Simulation summary

a mean-field microkinetic model on rev-vdW-DF2 (worse than guessing on published processes) gives thermal ALD of NiSi$_{2}$ on Si-terminated NiSi$_{2}$(111) using NiCl$_{2}$, Si$_{2}$Cl$_{6}$ and H$_{2}$ in sequence (doses: 10 Pa for 2 s then 100 Pa for 10 s then 100 Pa for 10 s, with 5 s purges) (remark: this model missed its lab check; growth from the precursor alone may be false; some by-products' volatility is assumed; saturation is unsure, as dense layers rebuild the surface; no growth of NiSi2; that may be false, as this functional puts deposition too far uphill; not yet steady; growth may be false, as a reactant would probably just condense) a net number of Ni atoms deposited per unit area per cycle at 200 °C of 0.032 atoms/nm² and a net number of Si atoms deposited per unit area per cycle at 200 °C of 0.00 atoms/nm².